Calculated properties

We ran PET-OMAD-S (machine-learned potential) on rhombohedral Cr$_2$Ta$_5$ in R$\bar{3}$m ((0001)-plane biaxial strain: -0.75%) and found that its ΔE vs. the undeformed cell is 1.350 meV/atom and its average of the two in-plane principal stresses (tension taken as positive) is -1.800 GPa. When rhombohedral silver(I) cyanide in R3m is calculated with mTASK, the directionally averaged hole effective mass (harmonic mean) is 1.870 mₑ. We ran HSE on trigonal Al$_2$Cr$_3$MoC$_2$ in P3m1 and found that its theoretical bandgap energy is 0.00 eV. When trigonal ReTa$_2$S$_2$Se$_4$ in P3m1 is calculated with MS0, the R(589 nm) is 26.35 %, the refractive index at 589 nm is 2.953, the extinction coefficient at 589 nm is 0.641, the refractive index at 193 nm is 2.094 and the extinction coefficient at 193 nm is 2.055.